Formula  Space group  Method  Result
AgHoBaTe₃  No. 63  DFT (r2SCAN)  density 6.75 g/cm³; energy above competing phases -24 meV/atom
GaNiY₂  No. 11  r2SCAN+rVV10  density 5.89 g/cm³; energy above competing phases 42 meV/atom; cohesive energy 4.68 eV/atom; states at Fermi level 0.67 per eV per atom
LaLiSe₂  No. 14  DFT (r2SCAN)  density 5.14 g/cm³; energy above competing phases 1 meV/atom; cohesive energy 4.65 eV/atom
CuHf₄Si₄  No. 12  DFT (r2SCAN)  density 10.07 g/cm³; energy above competing phases -9 meV/atom; cohesive energy 6.13 eV/atom; states at Fermi level 0.32 per eV per atom
NdHfSbO6  P312  DFT (r2SCAN)  density 7.10 g/cm³; energy above competing phases 54 meV/atom
La23ZrAl72  P-6m2  DFT (r2SCAN)  density 4.08 g/cm³; energy above competing phases 11 meV/atom; cohesive energy 4.17 eV/atom; states at Fermi level 0.36 per eV per atom
CdCu₂SiTe₂Se₂  No. 42  r2SCAN+rVV10  density 5.71 g/cm³; energy above competing phases 32 meV/atom; cohesive energy 3.41 eV/atom
Zr2Cu2In  P42/mnm  DFT (r2SCAN)  density 7.90 g/cm³; energy above competing phases -61 meV/atom; cohesive energy 4.66 eV/atom; states at Fermi level 0.41 per eV per atom